With r²SCAN, we obtain for AgMoO2(AsO4) (P212121) a magnetic moment of 0.0 Bohr magnetons per atom.

With HSE, we obtain for monoclinic Ca3PbTi4O12 (Pm) a magnetic moment of 0.0 Bohr magnetons per atom.

With r²SCAN, we obtain for monoclinic Ca2ZrO4 (C2/m) a magnetic moment of 0.0 Bohr magnetons per atom.

Calculations on Hg4TeSeS2 (I-42m) with r2SCAN+rVV10 yield a magnetic moment of 0.0 Bohr magnetons per atom.

Calculations on rhombohedral ZrTa2C2 (R-3m) with r²SCAN yield a magnetic moment of 0.0 Bohr magnetons per atom.

With r²SCAN, we obtain for cubic ordered Zr0.125Ti0.875N (Fm-3m) a magnetic moment of 0.0 Bohr magnetons per atom.

With r2SCAN+rVV10, we obtain for MgSnBi2 (I-42d) a magnetic moment of 0.0 Bohr magnetons per atom.

With r2SCAN+rVV10, we obtain for monoclinic MgAuInSe3 (Cm) a magnetic moment of 0.0 Bohr magnetons per atom.

With r2SCAN+rVV10, we obtain for trigonal Mg2TaN2 (P-3m1) a magnetic moment of 0.0 Bohr magnetons per atom.

Calculations on KNaTiO3 (C2/c) with r²SCAN yield a magnetic moment of 0.0 Bohr magnetons per atom.

With r²SCAN, we obtain for trigonal Sc3As2S (P-3m1) a magnetic moment of 0.0 Bohr magnetons per atom.

Calculations on Ca2TiRuO6 (P21/c) with r²SCAN yield a magnetic moment of 0.2 Bohr magnetons per atom.

Calculations on trigonal TlMn2Cl6 (P-31m) with r2SCAN+U+rVV10 yield a magnetic moment of 0.0 Bohr magnetons per atom.

With r²SCAN, we obtain for cubic MgIn5S8 (F-43m) a magnetic moment of 0.0 Bohr magnetons per atom.

Calculations on MgCd7O8 (P3m1) with r²SCAN yield a magnetic moment of 0.0 Bohr magnetons per atom.

With r²SCAN, we obtain for CsCl-type CsBr (Pm-3m) a magnetic moment of 0.0 Bohr magnetons per atom.